Simulation summary

| Crystal | System | Functional | Remark | ⁶⁷Zn quadrupolar coupling constant C_Q [MHz] |
|---|---|---|---|---|
| amorphous mixed oxide of indium, gallium and zinc in the atomic proportions 4:1:1 | Zn atom (bonded to 3 O at 1.88 to 1.98 Å), undefected host, quenched structure no. 7 | LAK on r2SCAN geometries | such values missed their lab check; a learned potential made the glass | 46.9 |